Simulation summary

Within r2SCAN+U shifted to the HSE06 gap, MgV2O5 (space group Cmcm) is found to have an optical absorption edge at 1 μm⁻¹ (direct transitions only) of 3.94 eV, a calculated energy difference ΔE (absorption onset minus band gap) of 0.11 eV, an optical absorption edge at 10 μm⁻¹ (direct transitions only) of 6.13 eV, a 589 nm absorption coefficient due to k-conserving transitions of 0.00 per μm and an ideal solar cell efficiency η (thickness L = 0.5 μm, direct absorption) of 0.1 %. K2GeTeO6 (space group #146) was studied in r2SCAN shifted to the HSE06 gap, where its optical absorption edge at 1 μm⁻¹ (direct transitions only) equals 5.38 eV, its calculated energy difference ΔE (absorption onset minus band gap) equals 0.59 eV, its optical absorption edge at 10 μm⁻¹ (direct transitions only) equals 5.62 eV, its 589 nm absorption coefficient due to k-conserving transitions equals 0.00 per μm and its ideal solar cell efficiency η (thickness L = 0.5 μm, direct absorption) equals 0.0 %. Within r2SCAN shifted to the HSE06 gap, La6MgGe2S14 (space group #143) is found to have an optical absorption edge at 1 μm⁻¹ (direct transitions only) of 3.29 eV, a calculated energy difference ΔE (absorption onset minus band gap) of 0.45 eV, an optical absorption edge at 10 μm⁻¹ (direct transitions only) of 3.59 eV, a 589 nm absorption coefficient due to k-conserving transitions of 0.00 per μm and an ideal solar cell efficiency η (thickness L = 0.5 μm, direct absorption) of 2.5 %. K4BiSc3O8 (space group #166) was studied in r2SCAN shifted to the HSE06 gap, where its optical absorption edge at 1 μm⁻¹ (direct transitions only) equals 4.11 eV, its calculated energy difference ΔE (absorption onset minus band gap) equals 0.62 eV, its optical absorption edge at 10 μm⁻¹ (direct transitions only) equals 4.11 eV, its 589 nm absorption coefficient due to k-conserving transitions equals 0.00 per μm and its ideal solar cell efficiency η (thickness L = 0.5 μm, direct absorption) equals 0.0 %. TlPbInCl6 (space group #149) was studied in r2SCAN+rVV10 shifted to the HSE06 gap, where its optical absorption edge at 1 μm⁻¹ (direct transitions only) equals 4.16 eV, its calculated energy difference ΔE (absorption onset minus band gap) equals 0.15 eV, its optical absorption edge at 10 μm⁻¹ (direct transitions only) equals 4.52 eV, its 589 nm absorption coefficient due to k-conserving transitions equals 0.00 per μm and its ideal solar cell efficiency η (thickness L = 0.5 μm, direct absorption) equals 0.0 %. Within r2SCAN+rVV10 shifted to the HSE06 gap, In(TeO3)F (space group #14) is found to have an optical absorption edge at 1 μm⁻¹ (direct transitions only) of 5.01 eV, a calculated energy difference ΔE (absorption onset minus band gap) of 0.15 eV, an optical absorption edge at 10 μm⁻¹ (direct transitions only) of 5.21 eV, a 589 nm absorption coefficient due to k-conserving transitions of 0.00 per μm and an ideal solar cell efficiency η (thickness L = 0.5 μm, direct absorption) of 0.0 %. SrSiN2 (space group Pna21) was studied in r2SCAN shifted to the HSE06 gap, where its optical absorption edge at 1 μm⁻¹ (direct transitions only) equals 4.63 eV, its calculated energy difference ΔE (absorption onset minus band gap) equals 0.30 eV, its optical absorption edge at 10 μm⁻¹ (direct transitions only) equals 4.88 eV, its 589 nm absorption coefficient due to k-conserving transitions equals 0.00 per μm and its ideal solar cell efficiency η (thickness L = 0.5 μm, direct absorption) equals 0.0 %. Within r2SCAN+rVV10 shifted to the HSE06 gap, K3Na2TlBr6 (space group #12) is found to have an optical absorption edge at 1 μm⁻¹ (direct transitions only) of 4.63 eV, a calculated energy difference ΔE (absorption onset minus band gap) of 0.05 eV, an optical absorption edge at 10 μm⁻¹ (direct transitions only) of 5.16 eV, a 589 nm absorption coefficient due to k-conserving transitions of 0.00 per μm and an ideal solar cell efficiency η (thickness L = 0.5 μm, direct absorption) of 0.0 %. Within r2SCAN+rVV10 shifted to the HSE06 gap, KAc2US6 (space group #146) is found to have an optical absorption edge at 1 μm⁻¹ (direct transitions only) of 3.42 eV, a calculated energy difference ΔE (absorption onset minus band gap) of 0.61 eV, an optical absorption edge at 10 μm⁻¹ (direct transitions only) of 3.60 eV, a 589 nm absorption coefficient due to k-conserving transitions of 0.00 per μm and an ideal solar cell efficiency η (thickness L = 0.5 μm, direct absorption) of 2.6 %. Within r2SCAN shifted to the HSE06 gap, KInF4 (space group #62) is found to have an optical absorption edge at 1 μm⁻¹ (direct transitions only) of 6.99 eV, a calculated energy difference ΔE (absorption onset minus band gap) of 0.24 eV, an optical absorption edge at 10 μm⁻¹ (direct transitions only) of 7.78 eV, a 589 nm absorption coefficient due to k-conserving transitions of 0.00 per μm and an ideal solar cell efficiency η (thickness L = 0.5 μm, direct absorption) of 0.0 %. C12H12Br3N2Sb (space group P-1) was studied in r2SCAN+rVV10 shifted to the HSE06 gap, where its optical absorption edge at 1 μm⁻¹ (direct transitions only) equals 3.49 eV, its calculated energy difference ΔE (absorption onset minus band gap) equals 0.14 eV, its optical absorption edge at 10 μm⁻¹ (direct transitions only) equals 4.08 eV, its 589 nm absorption coefficient due to k-conserving transitions equals 0.00 per μm and its ideal solar cell efficiency η (thickness L = 0.5 μm, direct absorption) equals 1.2 %. Within r2SCAN+rVV10 shifted to the HSE06 gap, (NH4)2ZnF4 (space group #14) is found to have an optical absorption edge at 1 μm⁻¹ (direct transitions only) of 8.29 eV, a calculated energy difference ΔE (absorption onset minus band gap) of 1.56 eV, an optical absorption edge at 10 μm⁻¹ (direct transitions only) of 8.66 eV, a 589 nm absorption coefficient due to k-conserving transitions of 0.00 per μm and an ideal solar cell efficiency η (thickness L = 0.5 μm, direct absorption) of 0.0 %. La3AcO4Cl4 (space group #25) was studied in r2SCAN shifted to the HSE06 gap, where its optical absorption edge at 1 μm⁻¹ (direct transitions only) equals 6.50 eV, its calculated energy difference ΔE (absorption onset minus band gap) equals 0.77 eV, its optical absorption edge at 10 μm⁻¹ (direct transitions only) equals 6.71 eV, its 589 nm absorption coefficient due to k-conserving transitions equals 0.00 per μm and its ideal solar cell efficiency η (thickness L = 0.5 μm, direct absorption) equals 0.0 %. Within r2SCAN+rVV10 shifted to the HSE06 gap, C20H36N2O4 (space group #2) is found to have an optical absorption edge at 1 μm⁻¹ (direct transitions only) of 4.79 eV, a calculated energy difference ΔE (absorption onset minus band gap) of 0.01 eV, an optical absorption edge at 10 μm⁻¹ (direct transitions only) of 5.59 eV, a 589 nm absorption coefficient due to k-conserving transitions of 0.00 per μm and an ideal solar cell efficiency η (thickness L = 0.5 μm, direct absorption) of 0.0 %. AlHSe (space group Pnnm) was studied in r2SCAN+rVV10 shifted to the HSE06 gap, where its optical absorption edge at 1 μm⁻¹ (direct transitions only) equals 4.62 eV, its calculated energy difference ΔE (absorption onset minus band gap) equals 0.56 eV, its optical absorption edge at 10 μm⁻¹ (direct transitions only) equals 4.87 eV, its 589 nm absorption coefficient due to k-conserving transitions equals 0.00 per μm and its ideal solar cell efficiency η (thickness L = 0.5 μm, direct absorption) equals 0.0 %. Within r2SCAN+rVV10 shifted to the HSE06 gap, C10H10N5O6V (space group P-1) is found to have an optical absorption edge at 1 μm⁻¹ (direct transitions only) of 4.14 eV, a calculated energy difference ΔE (absorption onset minus band gap) of 0.16 eV, an optical absorption edge at 10 μm⁻¹ (direct transitions only) of 5.03 eV, a 589 nm absorption coefficient due to k-conserving transitions of 0.00 per μm and an ideal solar cell efficiency η (thickness L = 0.5 μm, direct absorption) of 0.0 %.